Relaxed structures from a DFT study of Au on Ti's site in SrTiO3 (I4/mcm)

They can include metastable forms, forms that only their symmetry keeps from distorting, and reference structures, such as a clean host or a free molecule. Many lattices were held, and may come from another functional. Learned potentials proposed many of the starting structures, and made any amorphous part.

A supercell with the defect (1 Au, 78 O, 26 Sr and 25 Ti atoms, charge -1), relaxed in r2SCAN:
130
Lattice="11.0356 -5.5178 0 8.2767 8.2767 3.913 -2.7588 2.759 11.7386" pbc="T T T"
O 9.637 -4.111 0.263
O 8.134 -2.612 1.921
O 5.625 -0.121 1.938
O 11.131 -0.103 1.934
O 2.661 2.857 1.95
Sr 11.046 -2.746 1.969
Sr 2.791 0.006 1.957
Sr 8.277 0.006 1.967
Sr 5.528 2.76 1.963
O 9.665 -4.156 3.672
O 4.136 1.392 3.716
O 9.652 1.368 3.768
O 15.16 1.365 3.779
Ti 8.285 -2.773 3.906
O 4.145 -1.384 3.911
O 9.677 -1.389 3.871
Ti 5.52 0 3.942
Ti 11.045 0 3.924
O 6.899 1.377 3.889
O 12.403 1.398 3.866
Ti 2.759 2.733 3.933
Ti 8.282 2.757 3.913
Ti 13.793 2.751 3.91
O 4.162 4.146 3.902
O 9.664 4.125 3.92
O 15.172 4.135 3.89
Ti 5.505 5.495 3.914
Ti 11.049 5.506 3.914
O 6.864 6.875 3.914
O 12.442 -1.357 4.023
O 1.389 1.415 4.006
O 6.901 4.13 4.026
O 6.9 -1.371 4.065
O 12.411 4.145 4.09
O 8.431 -2.92 5.769
Sr 8.307 0.02 5.842
O 10.975 0.108 5.831
O 5.351 0.186 5.825
O 13.894 2.642 5.848
Sr 11.059 -2.747 5.876
Sr 2.765 0.024 5.919
Sr 13.8 -0.01 5.885
O 2.895 2.693 5.869
O 8.362 2.67 5.857
Sr 16.527 2.744 5.873
Sr 5.532 2.766 5.89
Sr 11.032 2.762 5.884
Sr 8.266 5.487 5.872
Sr 13.78 5.517 5.885
O 5.443 5.597 5.877
O 10.9 5.655 5.889
O 8.636 7.925 6.189
O 6.855 -1.342 7.402
O 9.678 -1.373 7.709
O 1.386 4.14 7.679
O 6.905 4.135 7.704
O 12.43 4.126 7.669
Ti 8.283 -2.755 7.774
Ti 5.561 -0.044 7.808
Ti 11.044 -0.02 7.83
O 1.385 1.385 7.847
O 6.9 1.38 7.809
O 12.417 1.371 7.787
Ti 8.279 2.755 7.835
Ti 13.763 2.765 7.818
O 4.146 4.135 7.84
O 9.664 4.13 7.817
O 15.177 4.125 7.783
Ti 5.516 5.527 7.839
O 9.661 1.375 7.926
O 15.176 1.366 7.942
Ti 2.792 2.747 7.852
Ti 10.995 5.554 7.857
O 6.88 6.883 7.928
Ti 8.266 8.272 7.87
O 4.133 1.381 7.972
O 9.704 6.852 8.232
O 7.917 -2.415 9.455
O 5.667 -0.15 9.741
Sr 13.782 5.488 9.74
O 11.125 -0.097 9.754
Sr 2.769 -0.01 9.773
Sr 8.293 0.024 9.789
Sr 11.027 2.749 9.777
Sr 0.031 2.764 9.786
Sr 5.526 2.751 9.78
O 8.202 2.838 9.769
O 13.677 2.81 9.76
O 2.664 2.872 9.782
O 11.206 5.328 9.809
O 5.584 5.4 9.799
Sr 2.76 5.522 9.784
Sr 8.248 5.499 9.818
Sr 5.496 8.257 9.776
O 8.134 8.429 9.87
O 4.149 1.362 11.535
O 9.665 1.38 11.597
O 15.172 4.097 11.623
O 4.125 6.867 11.612
O 9.661 6.88 11.582
O 9.698 -1.364 11.723
Ti 5.505 0.008 11.746
O 1.39 1.375 11.74
O 6.897 1.384 11.707
O 12.405 1.363 11.725
Au -2.756 2.757 11.736
Ti 13.8 2.781 11.738
O 9.664 4.13 11.737
Ti 5.51 5.515 11.742
Ti 11.029 5.517 11.721
O 12.417 6.893 11.718
Ti 8.264 8.291 11.748
Ti 11.052 0.02 11.757
Ti 2.764 2.759 11.757
Ti 8.276 2.754 11.755
O 4.161 4.109 11.76
O 6.886 6.898 11.758
O 1.405 4.145 11.861
O 6.914 4.141 11.858
O 12.427 4.116 11.908
O 6.892 9.668 11.968
O 13.904 2.66 13.681
Sr 11.03 2.759 13.704
Sr 8.279 5.514 13.692
Sr 13.76 5.506 13.703
O 5.434 5.607 13.695
O 10.944 5.623 13.693
O 8.42 8.132 13.713
Sr 5.512 8.257 13.691
O 6.922 9.623 15.384

A supercell with the defect (1 Au, 78 O, 26 Sr and 25 Ti atoms, charge -3), relaxed in r2SCAN:
130
Lattice="11.0356 -5.5178 0 8.2767 8.2767 3.913 -2.7588 2.759 11.7386" pbc="T T T"
Ti 11.027 -5.5 0.011
O 4.176 -1.474 0.223
Sr 5.608 2.791 1.886
O 8.178 -2.779 1.983
Sr 11.031 -2.743 1.974
Sr 2.744 0.012 1.973
Sr 8.182 0.02 2.011
O 5.578 0.052 2.021
O 2.628 2.754 1.985
O 11.312 -0.11 2.052
O 4.036 -1.267 3.845
O 9.568 -1.278 3.849
O 15.061 4.249 3.842
O 4.037 4.252 3.82
O 9.564 4.254 3.843
O 9.728 -4.02 3.924
Ti 8.26 -2.737 3.93
Ti 5.507 0.043 3.906
Ti 11.051 0.008 3.883
O 4.215 1.488 3.908
O 9.749 1.457 3.914
Ti 2.746 2.781 3.908
Ti 8.285 2.774 3.861
Ti 13.78 2.781 3.927
O 12.288 4.078 3.878
Ti 5.52 5.524 3.916
Ti 11.057 5.556 3.889
O 9.708 7.022 3.943
O 6.801 -1.438 3.971
O 1.456 1.335 4.028
O 15.218 1.505 3.98
O 6.788 4.1 3.984
O 6.954 6.851 4.036
O 12.343 -1.464 4.096
O 6.953 1.301 4.131
O 12.48 1.326 4.057
Sr 13.788 -0.015 5.836
Sr 11.029 2.781 5.846
Sr 8.276 5.528 5.846
O 8.344 -2.656 5.888
Sr 11.004 -2.738 5.874
O 5.378 -0.055 5.909
Sr 2.748 0.037 5.868
Sr 8.294 0.021 5.887
O 10.928 -0.013 5.923
O 2.908 2.818 5.896
Sr 5.521 2.774 5.851
Sr 16.521 2.772 5.876
O 13.755 2.967 5.861
O 10.933 5.439 5.906
O 5.425 5.457 5.861
Sr 13.795 5.548 5.884
O 8.349 8.406 5.876
O 8.364 2.867 5.958
O 15.009 1.361 7.579
O 1.288 1.575 7.691
O 6.83 7.018 7.676
Ti 8.267 -2.743 7.849
O 7.008 -1.212 7.814
Ti 5.506 -0.032 7.803
Ti 11.04 0.017 7.818
O 6.783 1.509 7.75
O 12.281 1.539 7.757
Ti 13.801 2.746 7.807
Ti 2.733 2.761 7.81
Ti 8.276 2.779 7.819
O 1.493 4.295 7.814
Ti 5.507 5.515 7.803
Ti 11.072 5.53 7.799
O 9.575 6.869 7.804
Ti 8.252 8.287 7.818
O 4.034 1.293 7.898
O 9.546 1.336 7.918
O 4.242 4.06 7.95
O 15.249 4.089 7.937
O 6.977 4.296 7.878
O 12.488 4.287 7.866
O 9.735 -1.406 7.95
O 9.732 4.09 8.002
O 5.179 6.03 9.56
Sr 5.459 2.568 9.669
Sr 8.473 5.577 9.679
O 8.172 -2.767 9.8
Sr 2.752 0 9.803
O 5.594 0.039 9.809
Sr 8.271 0.022 9.785
O 11.126 0.064 9.804
O 2.615 2.679 9.795
O 8.126 2.743 9.844
O 13.731 2.719 9.766
Sr -0.021 2.789 9.78
Sr 11.06 2.756 9.786
Sr 2.784 5.538 9.81
Sr 13.771 5.53 9.777
O 11.082 5.665 9.806
O 8.2 8.236 9.781
Sr 5.522 8.36 9.862
Au 5.993 5.037 11.072
O 9.55 4.274 11.643
O 9.493 -1.231 11.652
Ti 11.032 0.002 11.733
O 4.208 1.473 11.729
O 9.766 1.494 11.699
Ti 13.833 2.744 11.734
Ti 2.753 2.79 11.72
Ti 8.289 2.754 11.728
O 12.27 4.095 11.728
O 3.775 4.232 11.72
O 15.042 4.337 11.655
Ti 11.041 5.509 11.744
Ti 8.285 8.27 11.745
O 6.754 -1.473 11.791
Ti 5.524 0.009 11.752
O 6.995 1.258 11.839
O 12.482 1.303 11.847
O 1.151 4.006 11.797
O 9.793 7.076 11.761
O 4.155 7.16 11.828
O 6.81 9.673 11.759
O 12.53 6.809 11.877
O 7.067 7.023 12.018
O 6.977 3.905 12.37
Sr 5.521 8.186 13.643
Sr 11.08 2.767 13.673
O 13.798 2.91 13.734
Sr 8.244 5.54 13.687
O 10.951 5.472 13.714
Sr 13.785 5.52 13.727
O 8.415 8.497 13.741
O 5.341 5.48 13.861
